Computed values

crystal & case & method & remark & A_iso(¹⁷⁷Hf) [MHz] & axial part (A∥ − A_iso)/2 of the ¹⁷⁷Hf hyperfine tensor [MHz] \\
\hline
baddeleyite-type hafnium oxide & oxygen vacancy neighboring tin at the hafnium position (VO–SnHf), charge -1, spin 1/2, on the O site with 3 Hf at a mean 2.08 Å, about C1 symmetry, nucleus: Hf with 6 O at 2.03 to 2.24 Å, 3.0 Å from the atom with the most spin & r2SCAN on HSE06 geometries & the isotropic part lacks core polarization & 53.3 & 7.30 \\